Simulation summary

## NaAuCl2 (sodium gold chloride) (space group Amm2)
DFT-PBEsol results
density of states within about 0.2 eV of the Fermi energy: 0.088 states/eV per atom

## intermetallic MnCoPd3Ni3 (space group P-4m2)
DFT-PBEsol results
a: 3.670 Å
length of lattice vector c: 7.411 Å
crystal density: 10.13 g/cm³
mean nearest-neighbor separation: 2.538 Å

## rhombohedral TiBaO3 (space group R3m), uniaxial [0001] strain of +2%
DFT-PBE results
remark: doubtful
linear birefringence (e-ray index minus o-ray index): -0.158
observed: unstrained TiBaO3 (tetragonal, P4mm): size of the birefringence 0.055 (single crystal, 298 K, negative, n_c - n_a = -0.055)

## OsBC (space group P-6m2)
RPBE results
density of states within about 0.2 eV of the Fermi energy: 0.668 states/eV per atom
⟨vF⟩: 5.323 10⁵ m/s